Calculated properties

formula & system & theory & remark & ²⁷Al isotropic hyperfine coupling constant [MHz] & ²⁷Al anisotropic hyperfine constant b (A∥ = a + 2b) [MHz] \\
\hline
w-aluminum nitride & complex formed by S replacing N and Li replacing Al, charge +2, spin 3/2, about C3v symmetry, nucleus: Al with 4 N at 1.87 to 1.89 Å, 1.89 Å from the atom with the most spin, mean of 6 alike & r²SCAN on HSE06 geometries & the ground state is unsure; the isotropic part lacks core polarization & -9.30 & 0.24 \\
sapphire (aluminum oxide) & Cr replacing Al, charge +1, spin 1, about C1 symmetry, nucleus: Al with 6 O at 1.85 to 1.96 Å, 3.26 Å from the atom with the most spin, mean of 2 alike & DD-PBE0 on HSE06 geometries & the isotropic part lacks core polarization & 3.79 & 0.80 \\